First-principles data

- LaCu2O4 in I4_1/a, No. 88, neutral O monovacancy (V_O), supercell of 28 atoms: DFT-r2SCAN average DOS within approximately ±0.4 eV of the Fermi level 0.228 states/eV per atom, spin polarization near EF 44.31 %, total spin moment ms of the cell 4 μB, maximum site-projected spin moment 0.508 μB
- Mo6CoRh in Pm-3, No. 200: DFT-r2SCAN average DOS within approximately ±0.4 eV of the Fermi level 0.968 states/eV per atom, spin polarization near EF -8.94 %, Hill-averaged shear modulus GH 108.1 GPa, isotropic Young's modulus in the Voigt–Reuss–Hill (VRH) scheme 285.9 GPa, maximum site-projected spin moment 1.804 μB, energy relative to the composition-weighted average of Mo3Rh and Mo3Co in their Pm-3n forms -1.317 meV per atom
- Sb2Ga2STeSe4 in Cm: rev-vdW-DF2 average DOS within approximately ±0.4 eV of the Fermi level 0.144 states/eV per atom
- TaWMoP3 in Pmm2, No. 25: v2-sregTM average DOS within approximately ±0.4 eV of the Fermi level 0.366 states/eV per atom
- Sc3AgIn2 in P-3m1, No. 164, Zn dopant on an Ag site (Zn_Ag), 1/6 substitution: DFT-r2SCAN average DOS within approximately ±0.4 eV of the Fermi level 0.730 states/eV per atom
- MoRh2Co in Amm2, No. 38: DFT-HSE06 average DOS within approximately ±0.4 eV of the Fermi level 0.438 states/eV per atom, spin polarization near EF 9.79 %, maximum site-projected spin moment 2.091 μB
- ZrRuPdGa in I-4m2, No. 119, neutral Ru monovacancy (V_Ru), supercell of 32 atoms: HISS average DOS within approximately ±0.4 eV of the Fermi level 0.285 states/eV per atom
- La2Pt3AgSn4 in P-4m2, No. 115, neutral Pt monovacancy (V_Pt) (5-fold site), supercell of 30 atoms: DFT-r2SCAN average DOS within approximately ±0.4 eV of the Fermi level 0.451 states/eV per atom
- TiAu2 in I4/mmm, No. 139, Sc dopant on a Ti site (Sc_Ti), 1/9 substitution: WC average DOS within approximately ±0.4 eV of the Fermi level 0.634 states/eV per atom, spin polarization near EF 23.49 %, total spin moment ms of the cell 2.752 μB, maximum site-projected spin moment 0.272 μB
- Ti3NSe in Cmcm, No. 63, Br dopant on a Se site (Br_Se), 1/6 substitution: DFT-PBEsol average DOS within approximately ±0.4 eV of the Fermi level 0.639 states/eV per atom
- Ti5Si3 in P6_3/mcm, No. 193, Au dopant on a Ti site (Au_Ti) (15-fold site), 1/20 substitution: DFT-r2SCAN average DOS within approximately ±0.4 eV of the Fermi level 0.648 states/eV per atom
- Pd2Te3 in R-3m, No. 166, neutral Te monovacancy (V_Te) (6-fold site), supercell of 35 atoms: DFT-HSE06 average DOS within approximately ±0.4 eV of the Fermi level 0.468 states/eV per atom